First-principles data

Q: What does r²SCAN give for tetragonal Co2Ni4Sc (I4/mmm)?
A: The ⟨V_Bader⟩(Sc) is 10.0 Å^3, the ⟨V_Bader⟩(Co) is 11.4 Å^3 and the ⟨V_Bader⟩(Ni) is 12.9 Å^3.

Task: estimate the r2SCAN+U result for MgCrSiO5 (C2/c).
Answer: ⟨V_Bader⟩(Mg) 5.4 Å^3, ⟨V_Bader⟩(Cr) 6.7 Å^3, ⟨V_Bader⟩(Si) 2.8 Å^3 and ⟨V_Bader⟩(O) 13.3 Å^3

Task: estimate the r²SCAN result for tetragonal AsCuZr4 (P4/mcc).
Answer: ⟨V_Bader⟩(Zr) 18.9 Å^3, ⟨V_Bader⟩(Cu) 19.7 Å^3 and ⟨V_Bader⟩(As) 21.9 Å^3

Q: What does r²SCAN give for cubic F12KLi4Pd3 (Im-3)?
A: The ⟨V_Bader⟩(K) is 15.9 Å^3, the ⟨V_Bader⟩(Li) is 3.0 Å^3, the ⟨V_Bader⟩(Pd) is 14.4 Å^3 and the ⟨V_Bader⟩(F) is 12.5 Å^3.